First-principles data

Compound, Case, Functional, Remark, Result
a-Al2O3 with a surface OH coverage of 7.2 per nm², "tricarbonyl(trimethylenemethane)ruthenium adsorbed on a full inhibitor layer of bis(dimethylamino)dimethylsilane (bound by SiMe2(NMe2)2 + H* → SiC4H12N* + C2H7N; 1.8 per nm²), 1.11 nm² cell", transition-state theory on ωB97M-V//r2SCAN+rVV10, not checked against measurements; one patch of a glass that a learned potential made; the slab has a lower form; with estimated vibrations, "150 °C rate constant for desorption as the intact molecule, as log10(k/s⁻¹) 11.7; 250 °C rate constant for desorption as the intact molecule, as log10(k/s⁻¹) 12.9"
a-InGaZnO4, "O atom (bonded to 2 In and 1 Ga; to 2 In and 2 Ga without the defect; 3.28 Å from the defect) at an O vacancy holding one H (charge +1; as H on metal; the missing O was bonded to 1 Ga and 3 Zn; nearest metals Zn at 1.8 Å, Zn at 1.9 Å, Zn at 2.6 Å, Ga at 3.0 Å and In at 3.4 Å)", LAK on r2SCAN geometries, such values missed their lab check; a learned potential made the glass, ¹⁷O C_Q 4.06 MHz